compound, space group, method, magnetic moment [μB per atom]
AgCuIBr, P63mc, r2SCAN+rVV10, 0.00
BiHgOS, #12, r2SCAN+D4, 0.00
LiAlGeSe4, I-4, HSEsol, 0.00
RhSbSe, #29, r2SCAN+D4, 0.00
MgVIr2, Fm-3m, PBE, 0.24
ordered Na₀.₄Li₀.₆N₃, #12, r2SCAN, 0.00
Cs₂LiAlF₆, #225, r2SCAN+rVV10, 0.00
TlInS2-III, P63/mmc, HSEsol, 0.00
sodium tetrafluoroferrate, #14, r2SCAN, 0.00
Rh₃PdSi₄, #146, r2SCAN, 0.00
Ba₂WCu₂P₄, #134, r2SCAN, 0.00
Ra3Fe4MoO12, C2, r2SCAN+U, 0.00